compound & space group & theory & result \\
\hline
BiLaO6Ti & P312 & r2SCAN+rVV10 & volume 14.2 A^3/atom \\
Al3AsBi3In & R3m & PET-OMAD-S (machine-learned potential) & C44 16.16 GPa; VRH Poisson's ratio 0.313; isotropic aggregate V_P 3.344 km/s; polycrystalline shear wave velocity 1.745 km/s; Debye temperature (elastic) 185.4 K \\